Computed values

[WC] Al5As2GaNP3 in #6 (remark: doubtful: it includes the strain energy of another functional's geometry): energy of mixing from Ga6NP3As2 and Al6NP3As2 in the Pm structure = 15.83 meV/atom